formula & symmetry & case & theory & median free path (heat carriers) [nm] & median speed (heat carriers) [km/s] & median lifetime (heat carriers) [ps] \\
\hline
Mg3Nb2O8 & C2/m & at 600 K & r²SCAN & 22 & 3.8 & 5.2 \\
cobalt manganese titanium oxide CoMn₂TiO₆ & R3, rhombohedral & at 300 K & r2SCAN+U & 42 & 3.7 & 8.6 \\